First-principles data

- Hf$_4$PdGa in P4/mcc, No. 124, Pt on the Pd site (Pt$_\text{Pd}$), 1 in every 4 substituted: HSE06 density of electronic states g(E) within roughly 0.4 eV on either side of the Fermi level 0.809 states/eV per atom
- Mn$_5$Ni in P$\bar{6}$2m, No. 189, Al on the Ni site (Al$_\text{Ni}$), x_Al = 25%: r2SCAN unit-cell edge length a 4.277 angstrom, lattice parameter c 3.981 angstrom, mean distance between the dopant and its 12 nearest neighbours 2.526 angstrom, volume change per atom 1.488 %